Simulation summary

A (01-12) slab of Ca3WO6 (R-3, No. 148) (terminated by CaO2 over Ca) was studied in DFT (r2SCAN), where its surface formation energy equals 1.09 J m-2.
Within r2SCAN with HSE06 band edges, a C-for-O substitution (CO) in La6MoO12 (R-3, No. 148) (18f site at (0.04, 0.18, 0.89)) is found to have a FWHM at 300 K of the luminescence from electron capture by a centre of charge +3 of 0.75 eV.
Within r2SCAN+rVV10 with HSE06 band edges, an O-for-Cl substitution (OCl) in Na3DyCl6 (P2_1/c, No. 14) (Wyckoff position 4e at (0.25, 0.69, 0.42)) is found to have a FWHM at 300 K of the luminescence from electron capture by a centre of charge 0 of 0.79 eV.
Within r2SCAN+U, the (010) surface of Mn3Fe4V6O24 (P-1) (ending in O (out of FeO3) over FeO2 (out of FeO3) and V, from the bulk band edges) is found to have an IP of 6.46 eV.
Within DFT (r2SCAN), a (110) slab of Ir3Si (I4/mcm, No. 140) (terminated by Ir2Si2 over Ir) is found to have a work function φ of 4.98 eV.
N on O's site in ZnTa2O6 (P42/mnm) (site 4f at 0.31 0.31 0, in the growth that favours it most) was studied in r2SCAN with HSE06 band edges, where its formation energy (EF = Eg/2) equals 1.73 eV.
Within DFT (r2SCAN), a (010) slab of Na3VOS3 (Cmc2_1, No. 36) (terminated by Na3S3 over VO) is found to have a surface formation energy of 0.18 J m-2.
Within PBE0, the Ge–Cl complex (GeAl–ClO) in alpha-Al2O3 is found to have an association energy ((Cl_O–Ge_Al)•• from Cl_O• + Ge_Al•, isolated defects minus complex) of -0.59 eV, an association energy ((Cl_O–Ge_Al)× from Cl_O• + Ge_Al′, isolated defects minus complex) of 1.19 eV and an association energy ((Cl_O–Ge_Al)′ from Cl_O• + Ge_Al′′, isolated defects minus complex) of 1.99 eV.
Within r2SCAN+rVV10, a (01-15) slab of Rb3Au3Sb2 (R-3m, No. 166) (terminated by a half-occupied layer of Au over Sb) is found to have a vertical relaxation of surface gold (negative towards the centre of the slab) of -0.58 Å.
Within DFT (r2SCAN), a (100) slab of NpCu4Al8 (I4/mmm, No. 139) (terminated by NpAl4 over Al) is found to have a work function φ of 4.02 eV.
Within hybrid DFT (HSE06), a (101) slab of TiGeO4 (I-4m2, No. 119) (terminated by O over Ti, from the bulk band edges) is found to have an IP of 8.14 eV.
Within r2SCAN+rVV10, a (001) slab of Eu2CdAs2 (Cmc2_1, No. 36) (terminated by Eu over Eu and As and, on the other side, terminated by Cd over As) is found to have a mean specific surface energy of 0.83 J m-2 and a directionally averaged mean tensile surface stress f of 0.1 N/m.
Mg2Ga2Se4S (P-3m1, No. 164) was studied in hybrid DFT (HSE06), where its calculated single-layer band gap equals 1.85 eV.
Within hybrid DFT (HSE06), the F–Al complex (F_i–Al_Zr) in baddeleyite (ZrO2) (remark: Al_Zr–F_i can rearrange into a lower defect; F_i can rearrange into a lower defect) is found to have an association energy ((Al_Zr–F_i)′′ from Al_Zr′ + F_i′, isolated defects minus complex) of 0.14 eV.
A (001) slab of VSe5 (Cmcm, No. 63) (terminated by a half-occupied layer of Se over Se and, on the other side, terminated by a half-occupied layer of Se over Se and VSe) was studied in r2SCAN+rVV10, where its mean specific surface energy equals 0.40 J m-2 and its directionally averaged mean tensile surface stress f equals 0.4 N/m.
A (10-13) slab of TbPt2Sn (P6_3/mmc, No. 194) (terminated by a half-occupied layer of Sn over TbPt2) was studied in DFT (r2SCAN), where its mean in-plane tensile surface stress equals 1.1 N/m.
A (001) slab of DyNiGa2 (Cmcm, No. 63) (terminated by Ga over DyNi) was studied in DFT (r2SCAN), where its surface formation energy equals 1.64 J m-2.
Within DFT (r2SCAN), a (11-21) slab of YRh3B2 (P6/mmm, No. 191) (terminated by Rh over YRh2B2 and, on the other side, terminated by YRh2B2 over Rh) is found to have a mean specific surface energy of 1.92 J m-2 and a directionally averaged mean tensile surface stress f of 2.4 N/m.
Within r2SCAN+U, BaSrBiFeO6 (F-43m) is found to have a magnetic moment of 0.00 Bohr magnetons per atom.
Within DFT (r2SCAN), a (100) slab of Zr4N3 (C2/m, No. 12) (terminated by a half-occupied layer of N over 2 Zr) is found to have a mean in-plane tensile surface stress of 0.3 N/m.
A C-for-O substitution (CO) in MoO3 (P6_3/m, No. 176) (6h position, fractional coordinates 0.5, 0.42, 0.25) was studied in r2SCAN with HSE06 band edges, where its zero-phonon line (ZPL) for hole capture at q = 0 equals 3.04 eV, its relaxation energy E_rel (hole capture, initial charge 0) equals 1.09 eV, its mean phonon energy of the q → q + 1 hole-capture transition with q = 0 equals 64 meV, its classical nonradiative hole-trapping barrier (defect charge 0 before capture) equals 0.86 eV, its luminescence band maximum for radiative capture of a hole by the defect with charge 0 equals 1.94 eV and its free-to-bound emission linewidth at 300 K (hole capture in charge state 0) equals 0.68 eV.
Within DFT (r2SCAN), a (210) slab of CaAuIn (Pnma, No. 62) (terminated by Au over Ca) is found to have a surface formation energy of 0.74 J m-2.
The (0001) surface of K5AuP2 (P63/mmc) (ending in K over P, from the bulk band edges) was studied in hybrid DFT (HSE06), where its IP equals 2.07 eV.
Within r2SCAN+U, a (010) slab of kagome-staircase Ni3V2O8 (terminated by a half-occupied layer of NiO2 over NiVO2) is found to have a vertical relaxation of surface oxygen (negative towards the centre of the slab) of -0.40 Å and a vertical relaxation of surface nickel (negative towards the centre of the slab) of -0.04 Å.